Computed values

When the CCl2Br + Br⁻ channel of DEA to gaseous CCl2Br2 is calculated with ωB97M-V//ωB97X-D3(BJ) (remark: not checked against measurements), the thermochemical onset at 0 K is -1.03 eV.
When the gas-phase ion-pair formation e⁻ + Ni(CO)3(CNMe) → Ni(CO)2(CNMe)⁻ + CO⁺ + e⁻ (CNMe: methyl isocyanide) is calculated with PBE0-D3(BJ)//ωB97X-D3(BJ) (remark: not checked against measurements), the thermochemical onset at 0 K is 14.41 eV.